Computed values

| compound | symmetry | functional | ΔE<sub>f</sub> [eV per atom] |
|---|---|---|---|
| Mg<sub>3</sub>O<sub>5</sub>Te | No. 36 | r2SCAN+rVV10 | -2.25 |
| BeOsKH<sub>7</sub> | No. 4 | r2SCAN | -0.25 |
| ZrBaSeS<sub>2</sub> | No. 62 | r2SCAN+rVV10 | -2.09 |
| V<sub>3</sub>Ti<sub>2</sub>P<sub>5</sub> | No. 187 | r2SCAN+rVV10 | -1.07 |
| Cu<sub>2</sub>NiZr | No. 139 | r2SCAN | -0.16 |
| AlGaPt | No. 216 | r2SCAN | -0.81 |
| GaInSe<sub>3</sub> | No. 169 | r2SCAN+rVV10 | -0.69 |
| MoBa<sub>2</sub>N<sub>2</sub> | No. 12 | r2SCAN | -0.69 |
| VSc<sub>2</sub>CoN<sub>4</sub> | No. 2 | r2SCAN | -1.33 |
| Al<sub>3</sub>GaNi<sub>2</sub>O<sub>8</sub> | No. 20 | r2SCAN | -2.51 |
| La3CuO5 | P3m1 | r2SCAN | -3.13 |
| OsSbTe | No. 14 | r2SCAN+rVV10 | -0.14 |
| Zr3TiB8 | Fmmm | r2SCAN | -1.04 |
| SnCu<sub>6</sub> | No. 147 | r2SCAN | 0.03 |
| MgCdZnO3 | P4/nmm | r2SCAN | -1.82 |
| MnNa<sub>2</sub>N<sub>2</sub> | No. 72 | r2SCAN | -0.38 |